{"formula": "α-Al2O3", "sg": "R-3c", "case": "substitutional Sb impurity at the Al site (Sb_{Al}), charge -3, spin 1/2, about C1 symmetry, nucleus: Al with 6 O at 1.86 to 2.06 Å, 2.75 Å from the atom with the most spin", "xc": "DD-PBE0 on HSE06 geometries", "remark": "this charge is never the stable one; the isotropic part lacks core polarization", "²⁷Al isotropic hyperfine coupling constant [MHz]": 91.6, "²⁷Al dipolar hyperfine coupling b (A∥ = a_iso + 2b) [MHz]": 8.29}